DFT results

| compound | case | method | remark | lower bound on the base-10 logarithm of the uptake rate on Ru(0001) relative to SiO2 at 250 °C | upper limit of log10 of the uptake rate on Ru(0001) over that on SiO2 at 250 °C |
|---|---|---|---|---|---|
| pristine Ru(0001) compared to a-SiO2 with a surface OH density of 4.1 per nm² | initial uptake of MoCl5 after the inhibitor butylphosphonic acid (100 Pa; a full layer wherever it stays), 10 Pa precursor partial pressure | transition-state theory on rev-vdW-DF2//r²SCAN+rVV10 (no better than guessing on published processes) | this method missed its lab check on sticking probabilities; first steps on ideal surfaces, not a film's selectivity; one patch of a glass that a learned potential made; the limits are for a further step that takes 1 s or no time; the slab has a lower form; this approach missed its lab check on selectivity; uptake on SiO2 is rough | -27.8 | 5.7 |